{"formula": "TaCo4Al3", "sg": "I4/mmm", "xc": "r2SCAN", "V/N [Å^3/atom]": 12.2}
{"formula": "ThRhSb", "sg": "F-43m", "case": "(110) surface, 11.7 Å thick layer", "xc": "HSEsol", "electron affinity [eV]": 3.25}
{"formula": "Sc3SnO", "sg": "P4/mbm", "xc": "r2SCAN", "V/N [Å^3/atom]": 17.7}
{"formula": "Hf2PdAu3", "sg": "P4mm", "case": "(110) surface, 9.9 Å thick layer", "xc": "r2SCAN", "average DOS within approximately ±0.2 eV of the Fermi level [states/eV per atom]": 0.489}
{"formula": "Cu4Cd2SiGeSe4Te4", "sg": "P1", "xc": "r2SCAN", "V/N [Å^3/atom]": 25.5}
{"formula": "HfNbAg2Ge4", "sg": "Imma", "xc": "HSE06", "calculated VBM–CBM gap [eV]": 0.00}
{"formula": "AuSbTe2", "sg": "Cmmm", "case": "neutral antimony-on-tellurium antisite defect (Sb(Te)), 32-atom host supercell, chemical potentials taken from the elemental phases", "xc": "PBEsol", "remark": "doubtful", "formation energy E_f [eV]": -0.11}
{"formula": "PtNi3Al4", "sg": "I4/mmm", "case": "indium on the aluminum site (In(Al)), 1/16 substitution", "xc": "r²SCAN+SOC", "average DOS within approximately ±0.4 eV of the Fermi level [states/eV per atom]": 0.430}
{"formula": "Zn6Hg2S6TeSe", "sg": "Imm2", "xc": "PET-OMAD-S (machine-learned potential)", "polycrystalline shear wave velocity [km s⁻¹]": 2.113, "Debye temperature (elastic) [K]": 251.5}
{"formula": "ordered LaGa0.5Al2.5", "sg": "Amm2", "xc": "HSE06", "average DOS within approximately ±0.4 eV of the Fermi level [states/eV per atom]": 0.281}
{"formula": "ScNbRuRh", "sg": "F-43m", "case": "(110) surface, 13.4 Å thick layer", "xc": "r²SCAN+D3(BJ)-ATM", "calculated VBM–CBM gap [eV]": 0.00}
{"formula": "MgIrZn2", "sg": "I-4m2", "case": "(100) surface, 7.5 Å film", "xc": "PBEsol", "remark": "doubtful", "average DOS within approximately ±0.2 eV of the Fermi level [states/eV per atom]": 0.564}
{"formula": "HfZrVS6", "sg": "R3", "xc": "PBEsol", "magnetic moment per atom [μ_B/atom]": 0.11}
{"formula": "Ba4Sr3Ca2", "sg": "C2/m", "case": "(010) surface, 13.3 Å thick layer", "xc": "r2SCAN", "calculated VBM–CBM gap [eV]": 0.00}
{"formula": "Fr2LiInCl6", "sg": "Fm-3m", "case": "neutral chlorine vacancy defect (Vac(Cl)), 30-atom host supercell, chemical potentials taken from the elemental phases", "xc": "PBEsol", "formation energy E_f [eV]": 2.69}
{"formula": "Cu3Al", "sg": "P3m1", "case": "(11-20) surface, 4.0 Å film", "xc": "HSE06", "average DOS within approximately ±0.2 eV of the Fermi level [states/eV per atom]": 0.366}
{"formula": "HfZr3Ti4Pd4", "sg": "I4mm", "xc": "PET-OMat-S (machine-learned potential)", "modulus of rigidity (Hill average) [GPa]": 46.44, "Young's modulus (Voigt–Reuss–Hill average) [GPa]": 124.1, "maximum zone-centre phonon frequency ω_max of the modelled cell [cm-1]": 260.4, "mixing energy relative to ZrTiPd and HfTiPd in the P4/mmm structure [meV/atom]": 0.535, "isotropic Poisson ratio (VRH)": 0.336, "polycrystalline longitudinal sound velocity [km s⁻¹]": 4.795}
{"formula": "ScNbGe", "case": "film, in (001) orientation,, around 7 Å in thickness, indices relative to the ordered structure's axes, outermost Sc exchanged for As", "xc": "WC", "average DOS within approximately ±0.2 eV of the Fermi level [states/eV per atom]": 0.321}
{"formula": "Sr2SbBr", "sg": "R-3m", "case": "tellurium on the antimony site (Te(Sb)), 1/7 substitution", "xc": "PBEsol", "remark": "doubtful", "ΔE_sub [eV]": -0.97}
{"formula": "BaMgAl2Si", "sg": "Imm2", "case": "(100) surface, 9.0 Å film", "xc": "HISS", "WF [eV]": 3.03}
{"formula": "Fe11Si5", "sg": "Pm-3m", "case": "tin on the iron site (Sn(Fe)) (next to 8 Fe), doped with 9.09% tin", "xc": "LDA", "average DOS within approximately ±0.4 eV of the Fermi level [states/eV per atom]": 0.672, "spin polarization ratio near the Fermi energy [%]": 28.40, "net spin magnetisation per cell [Bohr magnetons]": 8.407, "maximum spin magnetic moment on a single atom [Bohr magnetons]": 2.834}
{"formula": "CrRu2", "sg": "P6_3/mmc", "case": "(10-10) surface, 3.6 Å thick layer", "xc": "PBEsol", "average DOS within approximately ±0.2 eV of the Fermi level [states/eV per atom]": 1.222}
{"formula": "PbN3Br", "sg": "Pnma", "xc": "PET-MAD-S 1.6 (machine-learned potential)", "modulus of rigidity (Hill average) [GPa]": 15.57, "Young's modulus (Voigt–Reuss–Hill average) [GPa]": 39.86, "isotropic Poisson ratio (VRH)": 0.280, "polycrystalline longitudinal sound velocity [km s⁻¹]": 2.980, "polycrystalline shear wave velocity [km s⁻¹]": 1.648, "Debye temperature (elastic) [K]": 204.7}
{"formula": "Ca2Ag", "sg": "I4/mmm", "case": "(100) surface, 9.2 Å thick layer", "xc": "PBEsol", "WF [eV]": 3.18}
{"formula": "AgAlGeO4", "sg": "I-4", "case": "Pb substituting for Al, 1 in 5", "xc": "DD-r²SCANH", "remark": "doubtful", "calculated largest energy gap near the Fermi level [eV]": 2.472}
{"formula": "Ti7Fe4Co2", "sg": "C2/m", "xc": "EAM (force field)", "polycrystalline shear wave velocity [km s⁻¹]": 3.030, "Debye temperature (elastic) [K]": 415.7}
{"formula": "Mg2Zn6S7Se", "sg": "Pm", "case": "P substituting for S (site 1 of 7), 1 in 14", "xc": "PET-OMat-S (machine-learned potential)", "ΔE_sub [eV]": 2.16}
{"formula": "KPbF2Br", "sg": "Cmcm", "case": "(100) surface, 8.9 Å thick layer", "xc": "HSE06", "average nearest-neighbour interatomic distance [angstrom]": 2.568, "distance between the top and bottom atomic planes of the slab [angstrom]": 8.785, "closest atom–atom distance [angstrom]": 2.244}
{"formula": "SrAuP", "sg": "I-4m2", "case": "neutral phosphorus-on-gold antisite defect (P(Au)), 30-atom host supercell, chemical potentials taken from the elemental phases", "xc": "r²SCAN+D3(BJ)-ATM", "remark": "doubtful: it includes the strain energy of another functional's geometry", "formation energy E_f [eV]": 0.63}
{"formula": "Nb3N", "sg": "Pnma", "case": "zirconium on the niobium site (Zr(Nb)) (14-fold site), 1/24 substitution", "xc": "HSE06", "remark": "doubtful: the cell isn't fully relaxed", "ΔE_sub [eV]": -0.16}
{"formula": "Ag2ZnSiTe4", "sg": "I-4", "case": "Bi substituting for Si, 1 in 5", "xc": "r²SCAN+D4", "net spin magnetisation per cell [Bohr magnetons]": 0.996, "maximum spin magnetic moment on a single atom [Bohr magnetons]": 0.111}
{"formula": "Sc5InN6", "sg": "Pmmm", "case": "O substituting for N (site 2 of 4), 1 in 12", "xc": "HSE06", "calculated energy gap between occupied and unoccupied states [eV]": 0.000}